Simulation summary

Crystal; Case; Functional; Remark; Quadrupole coupling eQVzz/h of ⁷⁵As [MHz]
GaAs (gallium(III) arsenide); antisite Ga on the As sublattice complexed with a Si-for-As substitution (Ga_As–Si_As), charge +1, spin 1, about Cs symmetry, nucleus: As with 4 Ga at 2.42 to 2.47 Å, 4.03 Å from the atom with the most spin, mean of 2 alike; DD-PBE0 on HSE06 geometries; "the ground state is unsure; the sign means little, as η is near 1"; -26.2